When HfNbSn (I4/mmm) is calculated with r²SCAN+rVV10, the shear elastic modulus is 41 GPa and the Young's modulus is 112 GPa.
When rhombohedral BaAl₂Sb₂O₇ (#155) (gap: HSE06, wavelength: 589, thickness: 500) is calculated with r²SCAN with independent particles and HSE06's gap, at long wavelengths, the zero-frequency IPA refractive index n(0) is 1.81 and the Δn(ω→0) in the IPA is 0.086.
We ran r²SCAN+U on the (01-12) surface plane of dolomite-type MnSn(BO₃)₂ and found that its E_surf is 0.96 J m-2.
When dehydroxylated pyrophyllite (Al₂Si₄O₁₁) is calculated with a fit to the RPA's screening (on r²SCAN's bands), the inverse screening length is 1.37 Å⁻¹.
When Ti4Cd2O (C2/m) is calculated with r2SCAN meta-GGA, the magnetic moment per atom is 0.00 μB per atom.
When monoclinic Y₂IrZn (#11) is calculated with r2SCAN meta-GGA, the mass density is 8.12 g/cc, the decomposition energy (negative if stable) is 9 meV/atom, the atomization energy per atom is 4.90 eV/atom and the DOS(E_F) is 0.73 per eV per atom.
We ran HSE06 hybrid DFT on pyrochlore Lu₂V₂O₇ and found that its HSE06 bulk modulus is 221 GPa, its elastic shear modulus μ at the HSE06 level is 104 GPa and its elastic modulus E at the HSE06 level is 270 GPa.
When tetragonal TiNi₆Si (#123) is calculated with r2SCAN meta-GGA, the mass density is 8.16 g/cc, the decomposition energy (negative if stable) is 25 meV/atom, the atomization energy per atom is 5.08 eV/atom and the DOS(E_F) is 0.33 per eV per atom.
When cubic Sc₄AsSe₃ (#221) is calculated with r2SCAN meta-GGA, the mean atomic volume is 20.3 Å³ per atom.
When tetragonal Cu₂BeGeTe₄ (#82) is calculated with HSE06 hybrid DFT, the minimum direct CB1–CB2 splitting near the CBM (HSE06, up to 5 eV) is 1.37 eV.
When monoclinic PrY₃Zn₂ (#11) is calculated with r2SCAN meta-GGA, the mass density is 5.55 g/cc, the decomposition energy (negative if stable) is 24 meV/atom and the DOS(E_F) is 0.43 per eV per atom.
We ran r2SCAN meta-GGA on monoclinic CaRuO₄ (#13) and found that its heat of formation is -1.81 eV/atom.